DFT results

When a surface W atom (bonded to 10 W, and to C of the adsorbate; level with the adsorbate-free surface's top heavy atom) beside the adsorbed product of the step NMe2* → NMe* + CH3* (earlier: NMe2 is adsorbed alone) on clean W(110) (at a coverage of 0.88/nm²) is calculated with PBEsol ΔSCF on r2SCAN+rVV10 geometries (remark: its lab check passed, but had no case like this; the product may have lower forms), the binding energy of the W 4f7/2 photoemission line (zero at the Fermi level, calibrated using one measured line) is 31.22 eV and the EB(W 4f7/2) − EB(substrate W 4f7/2) is -0.17 eV.